Simulation summary

- InGa5TeSe5 (Cm, monoclinic), atomically thin sheet, thickness of 2 layers: HSE06+D3 calculated Eg 2.11 eV
- (0001) SrAg2S2 surface (P-3m1, trigonal), t_film = 6.9 Å: HSE06 calculated Eg 1.99 eV
- (0 1 0) Au3Ag2CuIn2 surface (Cm, monoclinic), t_film = 6.0 Å: PBEsol calculated Eg 0.00 eV
- (1 1 0) Zr4ZnIn surface (C2/m, monoclinic), t_film = 7.2 Å: HSE06 calculated Eg 0.00 eV
- (1 0 0) InGaNSb surface (Pmn2_1, orthorhombic), t_film = 7.6 Å: HSE06 calculated Eg 1.42 eV
- Zr6NbRh5 (Immm, orthorhombic): HISS calculated Eg 0.00 eV
- TiNiCo6 (Fm-3m, cubic): r2SCAN (remark: doubtful) calculated Eg 0.00 eV
- NbRh2Al3 (P4/mmm), (110) surface, 8.3 Å film: HSEsol+SOC calculated Eg 0.00 eV
- (1 1 0) SrGeN2 surface (I-42d, tetragonal), t_film = 8.0 Å: HSE06 calculated Eg 2.97 eV
- Hf2TiCrC4 (C2/m), (010) surface, 7.8 Å film: HSE06 calculated Eg 0.00 eV
- (11-20) TiVMo2N4 surface (P-6m2, hexagonal), t_film = 7.0 Å: HSE06 calculated Eg 0.00 eV
- (1 0 0) Pt4Cu3Al surface (C2/m, monoclinic), t_film = 7.9 Å: HSE06 calculated Eg 0.00 eV
- LaYCu2Si2 (P-3m1), (11-20) surface, 4.1 Å film: AM05 calculated Eg 0.00 eV
- Pd3Ag4 (Immm), (010) surface, 7.9 Å film: r2SCAN calculated Eg 0.00 eV
- (0 1 0) Mg2CdZnS4 surface (Cm, monoclinic), t_film = 6.0 Å: r2SCAN calculated Eg 3.23 eV
- (1 0 0) Rb2MgClBr3 surface (Immm, orthorhombic), t_film = 12.5 Å: HSE12+SOC calculated Eg 4.88 eV
- (0 0 1) LaO surface (I-43m, cubic), t_film = 11.1 Å: HSEsol calculated Eg 0.00 eV [measured: bulk LaO (NaCl type, Fm-3m): band gap 0 eV (metallic, no gap)]
- SrPbTa2O7 (C2, monoclinic): PBEsol calculated Eg 2.87 eV
- (1 1 0) Y3PdZn2 surface (P4/mmm, tetragonal), t_film = 7.5 Å: SG4 calculated Eg 0.00 eV
- (1 1 0) TaPt surface (P4/mmm, tetragonal), t_film = 9.9 Å: HSE06 calculated Eg 0.00 eV [measured: bulk TaPt (phase not stated): band gap 0 eV (a metal, no gap)]
- (1 1 0) CrRh surface (P4/mmm, tetragonal), t_film = 11.1 Å: r2SCAN calculated Eg 0.00 eV
- Ti3W2Zn (P4/mmm, tetragonal): HSE06 calculated Eg 0.00 eV
- FrPbBi (Imm2), (100) surface, 10.3 Å film: MS1 calculated Eg 0.57 eV
- FePt8 (I4/mmm): PBEsol calculated Eg 0.00 eV